DFT results

Calculations on a Zn atom (neighbours O at 1.98, 1.98, 2.02 and 2.05 Å; nearest metal Ga at 2.98 Å; 2.67 Å from the defect) at an O vacancy (charge +2; the missing O was bonded to 1 In, 1 Ga and 1 Zn; nearest metals Ga at 2.3 Å, In at 2.5 Å, Zn at 2.7 Å, Ga at 2.7 Å and Ga at 3.2 Å) in amorphous-phase InGaZnO₄ with LAK on r²SCAN geometries (remark: such values missed their lab check; a learned potential made the glass) yield a C_Q (e²qQ/h) of ⁶⁷Zn of 49.6 MHz and an asymmetry parameter η of the electric field gradient tensor of 0.15.